DFT results

BiTaS₂ (R3̄m) | GGA-PBE | mean atomic volume: 20 Å³/atom